Computed values

1. methylated amorphous SiO₂ with 2.8 × 10¹⁴ Si-CH₃/cm² and 1.4 × 10¹⁴ OH/cm² (SiOCH model), (2,4-dimethylpentadienyl)(ethylcyclopentadienyl)ruthenium adsorbed on a full inhibitor layer of acetic acid (bound by AcOH + OH* → C2H3O2* + H2O; 0.7 per nm²), 1.45 nm² cell: r2SCAN+rVV10 (remark: one patch of a glass that a learned potential made; the slab may have a lower form) minimum H(molecule)–O(surface) distance 2.45 angstrom, z-position of the precursor Ru relative to the top heavy atom of the undisturbed layer 1.4 angstrom, net Bader charge on the adsorbed molecule 0.00 e